Computed values

We ran r²SCAN on HSE06 geometries on Mg on Al's site next to O on N's site in wurtzite AlN (P63mc) (charge +1, spin 1/2, about Cs symmetry, nucleus: N with 4 Al at 1.88 to 1.90 Å, 2.92 Å from the atom with the most spin) (remark: in a test radical the isotropic part was over 25% off the all-electron value) and found that its isotropic ¹⁴N hyperfine coupling a is 3.15 MHz and its axial ¹⁴N hyperfine coupling b (A∥ = a + 2b) is 3.25 MHz.